Within HISS, H_i close to the Ge(001)–Al<sub>2</sub>O<sub>3</sub> boundary (7.0 Å into the Ge from interface 2, the lower (001) face of Ge against Al2O3, bonded to 2 Ge at charge +1, bonded to 1 Ge at charge -1) (remark: one site in one model; shallow levels aren't counted) is found to have a stable charge state at the Ge VBM of 1 e and a q at E<sub>F</sub> = E<sub>CBM</sub> of Ge of -1 e.
the Ge3≡Ge• center with its central Ge replaced by N near the interface between GeO<sub>2</sub> and Ge(001) (1.4 Å into the Ge from interface 2) was studied in HSE (remark: one site in one model; shallow levels aren't counted), where its stable charge state at the Ge VBM equals 0.00 e and its q at E<sub>F</sub> = E<sub>CBM</sub> of Ge equals -2 e.